First-principles data

compound & symmetry & system & theory & remark & result \\
\hline
cubic CdMg$_{3}$Te$_{4}$ & P$\bar{4}$3m, no. 215 & carbon interstitial defect, chemically ordered alloy, elemental reservoirs (Δμ$_{i}$ = 0 for all species) & HSE06 & a lower state may be missing; not checked against measurements & ΔH$_{f}$ (E$_{F}$ = E$_{VBM}$ + E$_{g}$/2) 5.42 eV; ground-state defect charge for E$_{F}$ − E$_{V}$ = E$_{g}$/2 0.00 e; formation energy in the +3 charge state with the Fermi level at the valence band maximum 4.03 eV; formation energy in the +2 charge state with the Fermi level at the valence band maximum 4.26 eV; formation energy in the +1 charge state with the Fermi level at the valence band maximum 4.49 eV; formation energy in the 0 charge state with the Fermi level at the valence band maximum 5.42 eV \\
cubic AlAs$_{8}$Ga$_{7}$ & F$\bar{4}$3m, no. 216 & substitutional bismuth impurity at the gallium site, alloy with ordered site occupancy, 4a crystallographic site with 4 adjacent arsenic atoms, 2.46 Å away on average, μ$_{i}$ set to the energy per atom of each pure element & r2SCAN with HSE06 band edges & not checked against measurements & ΔH$_{f}$ (E$_{F}$ = E$_{VBM}$ + E$_{g}$/2) 2.55 eV; ground-state defect charge for E$_{F}$ − E$_{V}$ = E$_{g}$/2 1 e \\
t-zirconium dioxide & - & substitutional silicon impurity at the oxygen site, chemical potentials referenced to the elemental phases & HSE06 & an unsure finite-size correction; not checked against measurements & ΔH$_{f}$ (E$_{F}$ = E$_{VBM}$ + E$_{g}$/2) 0.12 eV \\
orthorhombic AsGeSe & Pnna, no. 52 & oxygen interstitial defect, chemical potentials referenced to the elemental phases & HSE06 & a lower state may be missing; not checked against measurements & ΔH$_{f}$ (E$_{F}$ = E$_{VBM}$ + E$_{g}$/2) -0.89 eV; formation energy in the 0 charge state with the Fermi level at the valence band maximum -0.89 eV \\
zinc-blende GaP & F-43m & interstitial K, with the pure elements as reservoirs & rev-vdW-DF2 with HSE06 band edges & a lower state may be missing; not checked against measurements & ΔH$_{f}$ (E$_{F}$ = E$_{VBM}$ + E$_{g}$/2) 3.46 eV; ground-state defect charge for E$_{F}$ − E$_{V}$ = E$_{g}$/2 1 e \\
rhombohedral Bi2Se3 & R-3m & Ir on Bi's site, with the pure elements as reservoirs & HSE06 & a hybrid suits this metal reservoir poorly; not checked against measurements & ΔH$_{f}$ (E$_{F}$ = E$_{VBM}$ + E$_{g}$/2) 0.61 eV; ground-state defect charge for E$_{F}$ − E$_{V}$ = E$_{g}$/2 0.00 e; formation energy in the 0 charge state with the Fermi level at the valence band maximum 0.61 eV \\
tetragonal Al$_{2}$AsSb & P$\bar{4}$m2, no. 115 & substitutional magnesium impurity at the aluminum site, chemically ordered alloy, elemental reservoirs (Δμ$_{i}$ = 0 for all species) & r2SCAN+rVV10 with HSE06 band edges & not checked against measurements & ΔH$_{f}$ (E$_{F}$ = E$_{VBM}$ + E$_{g}$/2) 0.23 eV; ground-state defect charge for E$_{F}$ − E$_{V}$ = E$_{g}$/2 -1 e \\
cubic Al$_{3}$InP$_{4}$ & P$\bar{4}$3m, no. 215 & substitutional zinc impurity at the indium site, chemically ordered alloy, elemental reservoirs (Δμ$_{i}$ = 0 for all species) & r2SCAN with HSE06 band edges & not checked against measurements & ΔH$_{f}$ (E$_{F}$ = E$_{VBM}$ + E$_{g}$/2) 0.30 eV; ground-state defect charge for E$_{F}$ − E$_{V}$ = E$_{g}$/2 -1 e \\
zircon-type ZrSiO$_{4}$ & - & substitutional beryllium impurity at the zirconium site, chemical potentials referenced to the elemental phases & rev-vdW-DF2 with HSE06 band edges & not checked against measurements & ΔH$_{f}$ (E$_{F}$ = E$_{VBM}$ + E$_{g}$/2) 6.69 eV; ground-state defect charge for E$_{F}$ − E$_{V}$ = E$_{g}$/2 -2 e \\
cubic MgSe$_{8}$Zn$_{7}$ & F$\bar{4}$3m, no. 216 & substitutional barium impurity at the zinc site, at the 4b lattice site of an ordered alloy, with 4 selenium neighbours averaging 2.47 Å from the site, atoms exchanged with the pure elemental phases & HSE06 & not checked against measurements & ΔH$_{f}$ (E$_{F}$ = E$_{VBM}$ + E$_{g}$/2) -0.65 eV; ground-state defect charge for E$_{F}$ − E$_{V}$ = E$_{g}$/2 0.00 e; formation energy in the 0 charge state with the Fermi level at the valence band maximum -0.65 eV \\
cubic Al$_{4}$AsSb$_{3}$ & P$\bar{4}$3m, no. 215 & tantalum interstitial defect, chemically ordered alloy, elemental reservoirs (Δμ$_{i}$ = 0 for all species) & r2SCAN+rVV10 with HSE06 band edges & a lower state may be missing; not checked against measurements & ΔH$_{f}$ (E$_{F}$ = E$_{VBM}$ + E$_{g}$/2) 2.73 eV; ground-state defect charge for E$_{F}$ − E$_{V}$ = E$_{g}$/2 2 e \\
tetragonal PTO & - & platinum interstitial defect, chemical potentials referenced to the elemental phases & rev-vdW-DF2 with HSE06 band edges & a lower state may be missing; not checked against measurements & ΔH$_{f}$ (E$_{F}$ = E$_{VBM}$ + E$_{g}$/2) 2.88 eV; ground-state defect charge for E$_{F}$ − E$_{V}$ = E$_{g}$/2 2 e \\
InAl3As4 & P-43m & interstitial P, an ordered alloy, with the pure elements as reservoirs & r2SCAN with HSE06 band edges & a lower state may be missing; not checked against measurements & ΔH$_{f}$ (E$_{F}$ = E$_{VBM}$ + E$_{g}$/2) 2.89 eV; ground-state defect charge for E$_{F}$ − E$_{V}$ = E$_{g}$/2 1 e \\
monoclinic BiSbTe$_{3}$ & P2/m, no. 10 & ruthenium interstitial defect, chemically ordered alloy, elemental reservoirs (Δμ$_{i}$ = 0 for all species) & r2SCAN+rVV10 with HSE06 band edges & an unsure finite-size correction; a lower state may be missing; not checked against measurements & ΔH$_{f}$ (E$_{F}$ = E$_{VBM}$ + E$_{g}$/2) 1.56 eV; ground-state defect charge for E$_{F}$ − E$_{V}$ = E$_{g}$/2 2 e \\
HfZrO$_{4}$ (HZO) & P2$_{1}$, no. 4 & chromium interstitial defect, chemically ordered alloy, elemental reservoirs (Δμ$_{i}$ = 0 for all species) & HSE06 & a lower state may be missing; a hybrid suits this metal reservoir poorly; not checked against measurements & ΔH$_{f}$ (E$_{F}$ = E$_{VBM}$ + E$_{g}$/2) 1.33 eV; ground-state defect charge for E$_{F}$ − E$_{V}$ = E$_{g}$/2 3 e; formation energy in the +4 charge state with the Fermi level at the valence band maximum -8.06 eV; formation energy in the +3 charge state with the Fermi level at the valence band maximum -7.28 eV; formation energy in the +2 charge state with the Fermi level at the valence band maximum -3.73 eV; formation energy in the +1 charge state with the Fermi level at the valence band maximum 0.35 eV \\
cubic Al$_{3}$GaP$_{4}$ & P$\bar{4}$3m, no. 215 & substitutional cobalt impurity at the gallium site, chemically ordered alloy, elemental reservoirs (Δμ$_{i}$ = 0 for all species) & rev-vdW-DF2 with HSE06 band edges & not checked against measurements & ΔH$_{f}$ (E$_{F}$ = E$_{VBM}$ + E$_{g}$/2) 1.88 eV; ground-state defect charge for E$_{F}$ − E$_{V}$ = E$_{g}$/2 -1 e \\
Al8SbAs7 & F-43m & Ba on Al's site, an ordered alloy, on the 16e site with 4 As neighbours at a mean 2.48 Å, with the pure elements as reservoirs & HSE06 & not checked against measurements & ΔH$_{f}$ (E$_{F}$ = E$_{VBM}$ + E$_{g}$/2) 1.52 eV; ground-state defect charge for E$_{F}$ − E$_{V}$ = E$_{g}$/2 -1 e; formation energy in the 0 charge state with the Fermi level at the valence band maximum 1.66 eV; formation energy in the -1 charge state with the Fermi level at the valence band maximum 2.35 eV \\
α-quartz GeO2 & P3121 & interstitial Si, with the pure elements as reservoirs & HSE06 & a lower state may be missing; the guest may have taken a host atom's site; not checked against measurements & ΔH$_{f}$ (E$_{F}$ = E$_{VBM}$ + E$_{g}$/2) -1.96 eV; formation energy in the +3 charge state with the Fermi level at the valence band maximum -8.94 eV \\
orthorhombic Sb2Se3 & Pnma & Sr on Sb's site, on the 4c site with 6 Se neighbours at a mean 2.95 Å, with the pure elements as reservoirs & rev-vdW-DF2 with HSE06 band edges & not checked against measurements & ΔH$_{f}$ (E$_{F}$ = E$_{VBM}$ + E$_{g}$/2) -3.42 eV; ground-state defect charge for E$_{F}$ − E$_{V}$ = E$_{g}$/2 -1 e \\
ZnTe (zinc telluride) & - & substitutional scandium impurity at the zinc site, chemical potentials referenced to the elemental phases & HSE06 & a hybrid suits this metal reservoir poorly; not checked against measurements & ΔH$_{f}$ (E$_{F}$ = E$_{VBM}$ + E$_{g}$/2) -0.58 eV; ground-state defect charge for E$_{F}$ − E$_{V}$ = E$_{g}$/2 1 e; formation energy in the +1 charge state with the Fermi level at the valence band maximum -1.74 eV; formation energy in the 0 charge state with the Fermi level at the valence band maximum -0.02 eV \\
HfSiO4 & I41/amd & Mg on Si's site, with the pure elements as reservoirs & r2SCAN with HSE06 band edges & not converged with the cell's size; not checked against measurements & ΔH$_{f}$ (E$_{F}$ = E$_{VBM}$ + E$_{g}$/2) 3.26 eV; ground-state defect charge for E$_{F}$ − E$_{V}$ = E$_{g}$/2 -2 e \\
AlSb (aluminum antimonide) & - & substitutional copper impurity at the aluminum site, chemical potentials referenced to the elemental phases & HSE06 & not checked against measurements & ΔH$_{f}$ (E$_{F}$ = E$_{VBM}$ + E$_{g}$/2) 1.26 eV; ground-state defect charge for E$_{F}$ − E$_{V}$ = E$_{g}$/2 -2 e; formation energy in the -1 charge state with the Fermi level at the valence band maximum 2.37 eV; formation energy in the -2 charge state with the Fermi level at the valence band maximum 3.01 eV \\
magnesium aluminum oxide spinel & - & substitutional gadolinium impurity at the aluminum site, chemical potentials referenced to the elemental phases & rev-vdW-DF2 with HSE06 band edges & not converged with the cell's size; the guest's 4f shell is frozen; not checked against measurements & ΔH$_{f}$ (E$_{F}$ = E$_{VBM}$ + E$_{g}$/2) 1.88 eV; ground-state defect charge for E$_{F}$ − E$_{V}$ = E$_{g}$/2 0.00 e \\
rhombohedral BaTiO3 & R3m & vanadium (V, which isn't a vacancy) on Ti's site, with the pure elements as reservoirs & rev-vdW-DF2 with HSE06 band edges & not checked against measurements & ΔH$_{f}$ (E$_{F}$ = E$_{VBM}$ + E$_{g}$/2) 1.65 eV; ground-state defect charge for E$_{F}$ − E$_{V}$ = E$_{g}$/2 1 e \\
rhombohedral Bi2Te3 & R-3m & Sb on Bi's site, with the pure elements as reservoirs & HSE06 & not checked against measurements & ΔH$_{f}$ (E$_{F}$ = E$_{VBM}$ + E$_{g}$/2) 0.33 eV; ground-state defect charge for E$_{F}$ − E$_{V}$ = E$_{g}$/2 0.00 e; formation energy in the 0 charge state with the Fermi level at the valence band maximum 0.33 eV \\
C-type scandia & - & substitutional platinum impurity at the scandium site, Wyckoff 24d, CN = 6 (O), d$_{avg}$ = 2.12 Å, μ$_{i}$ = μ$_{i}$(elemental phase) & rev-vdW-DF2 with HSE06 band edges & not checked against measurements & ΔH$_{f}$ (E$_{F}$ = E$_{VBM}$ + E$_{g}$/2) 9.35 eV; ground-state defect charge for E$_{F}$ − E$_{V}$ = E$_{g}$/2 -1 e \\
2H-MoSe2 & P63/mmc & Pb on Mo's site, with the pure elements as reservoirs & rev-vdW-DF2 with HSE06 band edges & not checked against measurements & ΔH$_{f}$ (E$_{F}$ = E$_{VBM}$ + E$_{g}$/2) 5.03 eV; ground-state defect charge for E$_{F}$ − E$_{V}$ = E$_{g}$/2 -1 e \\
monoclinic Al$_{7}$GaN$_{8}$ & Cm, no. 8 & substitutional potassium impurity at the gallium site, chemically ordered alloy, elemental reservoirs (Δμ$_{i}$ = 0 for all species) & r2SCAN with HSE06 band edges & not converged with the cell's size; not checked against measurements & ΔH$_{f}$ (E$_{F}$ = E$_{VBM}$ + E$_{g}$/2) 6.63 eV; ground-state defect charge for E$_{F}$ − E$_{V}$ = E$_{g}$/2 -2 e \\
trigonal Te & P3121 & interstitial Mn, with the pure elements as reservoirs & r2SCAN+rVV10 with HSE06 band edges & an unsure finite-size correction; a lower state may be missing; not checked against measurements & ΔH$_{f}$ (E$_{F}$ = E$_{VBM}$ + E$_{g}$/2) 0.11 eV; ground-state defect charge for E$_{F}$ − E$_{V}$ = E$_{g}$/2 2 e \\
α-arsenic selenide & - & substitutional nickel impurity at the arsenic site, at the 4e position coordinated by 3 Se atoms, mean bond length 2.42 Å, using elemental reservoirs & r2SCAN+rVV10 with HSE06 band edges & not checked against measurements & ΔH$_{f}$ (E$_{F}$ = E$_{VBM}$ + E$_{g}$/2) 0.62 eV; ground-state defect charge for E$_{F}$ − E$_{V}$ = E$_{g}$/2 -1 e \\
tetragonal AlInP$_{2}$ & P$\bar{4}$m2, no. 115 & argon interstitial defect, chemical potentials referenced to the elemental phases & rev-vdW-DF2 with HSE06 band edges & a lower state may be missing; not checked against measurements & ΔH$_{f}$ (E$_{F}$ = E$_{VBM}$ + E$_{g}$/2) 4.32 eV; ground-state defect charge for E$_{F}$ − E$_{V}$ = E$_{g}$/2 0.00 e \\
rhombohedral antimony(III) telluride & - & substitutional cadmium impurity at the antimony site, chemical potentials referenced to the elemental phases & HSE06 & an unsure finite-size correction; not checked against measurements & ΔH$_{f}$ (E$_{F}$ = E$_{VBM}$ + E$_{g}$/2) -0.82 eV; ground-state defect charge for E$_{F}$ − E$_{V}$ = E$_{g}$/2 -1 e; formation energy in the -1 charge state with the Fermi level at the valence band maximum -0.58 eV \\